With r2SCAN meta-GGA, we obtain for tetragonal CsAu₂PO₄ [#121] an average volume per atom of 16.0 Å^3/atom.

With rVV10, we obtain for rhombohedral C₄Cl₃CoO₄Ge [#146] an average volume per atom of 19.0 Å^3/atom.

With HSE06 hybrid DFT, we obtain for Sc2RuNi [P4/mmm] (remark: without LO-TO splitting) a maximum zone-center phonon frequency (no LO-TO splitting) of 329 cm^-1.

Calculations on triclinic C₂₆H₁₇F₂NO₄ [#2] (pressure: 6 GPa) with r2SCAN+D3(BJ) yield a calculated band-gap energy of 2.79 eV.